Heusler Fe$_2$TiSn (space group Fm-3m)
functional: r2SCAN meta-GGA
abs. cross section per particle volume (small sphere in water, 400–700 nm): 12 μm²/μm³
abs. cross section per particle volume (small sphere in water, 700–1350 nm): 5.3 μm²/μm³

CaIn$_2$S$_4$ (space group Cccm)
functional: r2SCAN shifted to the HSE06 gap
lowest photon energy with direct absorption coefficient α$_{dir}$ ≥ 1 μm⁻¹: 3.28 eV
calculated absorption onset relative to the band gap: 0.17 eV
lowest photon energy with direct absorption coefficient α$_{dir}$ ≥ 10 μm⁻¹: 3.77 eV
direct contribution to the absorption coefficient at 589 nm: 0.00 per μm
ideal solar cell efficiency for a 0.5 μm thick absorber with direct absorption only: 2.3 %

Sr$_2$Cu$_4$Al$_5$ (space group Fmmm)
functional: r2SCAN meta-GGA
plasma energy: 4.44 eV
root-mean-square Fermi velocity: 6.33 ×10⁵ m/s
λ × ρ$_0$: 17.0 ×10⁻¹⁶ Ω m²
minimum plasma frequency: 4.33 eV
maximum plasma energy ħω_p: 4.53 eV
ρλ along the most favorable axis: 16.3 ×10⁻¹⁶ Ω m²

LaMg$_3$As$_3$ (space group R-3)
functional: r2SCAN + SOC
SOC-induced split-off energy of the valence band: 0.27 eV
hole-band spin splitting: 0.00 meV
spin-splitting coefficient α$_{VB}$: 0.00 eV Å
spin splitting of the conduction band: 0.00 meV
k-linear conduction-band spin-splitting coefficient: 0.00 eV Å

ErNiAl$_4$ (space group Cmcm)
functional: r2SCAN meta-GGA
D(E$_F$): 0.31 per eV per atom

C$_{10}$H$_{13}$ClN$_6$O$_3$ (space group P-1)
functional: r2SCAN+rVV10
electron occupation of the 2p subshell per carbon atom: 2.3
carbon 2p band centre (filled states only, valence band top at zero): -6.42 eV
electron occupation of the 1s subshell per hydrogen atom: 0.6
hydrogen 1s band centre (filled states only, valence band top at zero): -7.20 eV
electron occupation of the 2p subshell per oxygen atom: 4.3
oxygen 2p band centre (filled states only, valence band top at zero): -5.19 eV

Mn2CoPt9 (space group P4/mmm)
functional: r2SCAN meta-GGA
Mn spin moment magnitude (with SOC): 4.06 μB
Co spin moment magnitude (with SOC): 2.35 μB
Pt spin moment magnitude (with SOC): 0.23 μB
net μ$_{spin}$ (SOC): 12.29 μB per formula unit

ZnTi$_2$O$_2$(PO$_4$)$_2$ (space group Fdd2)
functional: r2SCAN meta-GGA
m$_e$*: 10.00 m_0